{"compound": "pristine (10-10)-oriented slab of wurtzite-phase ZnO", "system": "surface Zn atom (bonded to 3 O, and to N of the adsorbate; 0.1 Å above the adsorbate-free surface's top heavy atom; one of 2 alike) beside the adsorbed product of the step Sn(NMe2)4 → Sn(NMe2)3* + NMe2*, surface coverage 0.75 nm⁻²", "method": "PBEsol ΔSCF on r2SCAN+rVV10 geometries", "remark": "its lab check passed, but had no case like this; its calibration, in a metal, may not carry over; the product may have lower forms", "core-level Zn 2p3/2 binding energy (from the vacuum level of the adsorbate-free surface, calibrated to one measured line) [eV]": 1025.96}